Computed values

1. FeV2N3 in P-6m2: GGA-PBEsol largest atomic moment 2.20 μB, magnetisation 0.00 T, size of the spin polarisation at Fermi level 0.00 %, lead of parallel spins over the best other order -17 meV per magnetic atom
2. LiMnNiSn in F-43m: r2SCAN meta-GGA largest atomic moment 3.91 μB, magnetisation 0.83 T, size of the spin polarisation at Fermi level 30 %, lead of parallel spins over the best other order 149.9 meV per magnetic atom
3. Ruddlesden-Popper Ba3Zr2S7 in P42/mnm: r2SCAN+rVV10 density 4.26 g/cm³, energy above competing phases -1 meV/atom, cohesive energy 5.56 eV/atom
4. HfV4O6 in C2: PBEsol+DMFT at 600 K, paramagnetic largest instantaneous local moment along one axis by DMFT 2.94 μB, paramagnet's largest lasting local moment along one axis by DMFT 2.85 μB, gap of the paramagnet by DMFT 2.2 eV